Calculated properties

PtAu5 [Cmmm] | LDA | density of states within about 0.2 eV of the Fermi level 0.335 states/eV per atom
Y3Cu3SiGe2 [P-62m, No. 189] | LDA | density of states within about 0.2 eV of the Fermi level 0.144 states/eV per atom
L12 Pt3Cd | AM05 | density of states within about 0.2 eV of the Fermi level 0.962 states/eV per atom
D03 Fe3Ga [Fm-3m] | AM05+SOC (remark: doubtful) | density of states within about 0.2 eV of the Fermi level 0.812 states/eV per atom | largest spin moment on one atom 2.377 μB | largest orbital moment on one atom, in size 0.067 μB; vs experiment: ordered moment 2.18 μB (for Fe, 298 K, site D)
Zn3CoN [P4/mmm] | LAK | density of states within about 0.2 eV of the Fermi level 0.273 states/eV per atom | spin polarisation near the Fermi level -18.53 % | largest spin moment on one atom 1.137 μB
Sc3InO [Pm-3m, No. 221] | LDA+U+SOC | density of states within about 0.2 eV of the Fermi level 0.663 states/eV per atom
Ir3In [Pm-3m, No. 221] | LDA | density of states within about 0.2 eV of the Fermi level 1.039 states/eV per atom | shear modulus (Hill average) 102.2 GPa | Young's modulus (Hill average) 274.7 GPa | elastic constant C11 369.6 GPa | elastic constant C12 254.9 GPa | elastic constant C44 150.5 GPa
Rb2NaCaF6 [Fm-3m, No. 225], under an applied pressure of 12 GPa | HISS (remark: doubtful: a missing or small moment may come from starting with too little spin, or none) | density of states within about 0.2 eV of the Fermi level 1.298 states/eV per atom
Hf2Ru3Ni [R-3m, No. 166] | vdW-DF3-opt1 | density of states within about 0.2 eV of the Fermi level 1.138 states/eV per atom
TiNbO4 [Cmmm, No. 65] | HSE06 (remark: doubtful: the run may have ended in a false, metastable or unconverged electronic or spin state) | density of states within about 0.2 eV of the Fermi level 0.315 states/eV per atom
Nb2CuCS2 [P3m1, No. 156], under an applied pressure of 2.5 GPa | MN15-L | density of states within about 0.2 eV of the Fermi level 0.245 states/eV per atom
Sr2OsGa [R3m, No. 160] | WC+SOC | density of states within about 0.2 eV of the Fermi level 0.751 states/eV per atom
TaAlPt3 [Cmcm, No. 63], lattice parameters set to TaAlRu3 values | r2SCAN+SOC | density of states within about 0.2 eV of the Fermi level 0.414 states/eV per atom
PdCuAsSe [P4/nmm, No. 129] | HSE06 | density of states within about 0.2 eV of the Fermi level 0.238 states/eV per atom
WC-type NbN [P-6m2], +3.6% shear strain between [11-20] and [0001] | LAK | density of states within about 0.2 eV of the Fermi level 0.066 states/eV per atom | energy relative to the unstrained cell 9.536 meV/atom | shear stress 7.604 GPa
HfTiNS [P-3m1] | MVS | density of states within about 0.2 eV of the Fermi level 0.389 states/eV per atom
InGa3AsSb3 [Cm, No. 8] | vdW-DF-cx | density of states within about 0.2 eV of the Fermi level 0.409 states/eV per atom
Mo2Ag2Cu [I4mm, No. 107] | optB88-vdW | density of states within about 0.2 eV of the Fermi level 0.717 states/eV per atom
Sc4N3 [Pm-3m] | SCAN+rVV10 | density of states within about 0.2 eV of the Fermi level 0.496 states/eV per atom
Ru2Ga3 [I4/mmm], +1.5% uniaxial strain along [100], other dimensions held | HISS | density of states within about 0.2 eV of the Fermi level 0.235 states/eV per atom | energy relative to the unstrained cell 3.217 meV/atom | uniaxial stress, positive in tension 5.027 GPa
LaAgMgGa4 [P4/mmm, No. 123] | SOGGA | density of states within about 0.2 eV of the Fermi level 0.418 states/eV per atom
LaAuSTe [R-3m, No. 166] | r2SCAN+D3(BJ) | density of states within about 0.2 eV of the Fermi level 0.023 states/eV per atom
Sc4CNO2 [I4/mmm, No. 139] | r2SCAN | density of states within about 0.2 eV of the Fermi level 0.182 states/eV per atom
VCo2Zn [P4/mmm, No. 123] | r2SCAN | density of states within about 0.2 eV of the Fermi level 1.058 states/eV per atom | mean Fermi velocity 1.850 10⁵ m/s